Calculated properties

According to r2SCAN+rVV10, tetragonal Ba3FeTe2I4 (P42/m) has a net moment of 0.00 μB/atom. At the r²SCAN level, RhO2 (P42/mnm) (remark: the magnetic order is undecided) shows a net moment of 0.24 μB/atom.